Simulation summary

Calculations on N on O's site next to a vacancy of O in InGaZnO4 in P2/m (Ga and Zn ordered in rows, charge +1, on the O site with 2 Ga at 1.88 to 2.15 Å and 2 Zn at 1.97 Å) with DFT-r2SCAN yield a Ga Bader charge (mean of 2 atoms, 1.7 Å from defect centre) of 1.77 e, an O Bader charge (mean of 2 atoms, 2.6 Å from defect centre) of -1.29 e, a Bader charge on a single O atom at 2.8 Å from the defect centre of -1.31 e, a Bader charge on a single O atom at 2.9 Å from the defect centre of -1.31 e, a Zn Bader charge (mean of 2 atoms, 2.9 Å from defect centre) of 1.28 e and a Zn Bader charge (mean of 2 atoms, 3.0 Å from defect centre) of 1.27 e.